triclinic Br3 Cl1 S4 Ti2 (P1, No. 1), fixed Hf2S4Br3Cl cell
functional: rVV10
remark: without LO-TO splitting
maximum zone-center phonon frequency (no LO-TO splitting): 547 1/cm